{"formula": "Pb4SO7", "sg": "R3, No. 146", "xc": "MS2", "remark": "doubtful: it includes the strain energy of another functional's geometry", "E_mix (ref. PbO2 and PbS2, both Pa-3) [meV per atom]": 128.4}